First-principles data

According to HSE, Rb2Pm2NpS6 [C2/m] (remark: 4f levels left out) has a computed VBM–CBM gap of 2.92 eV.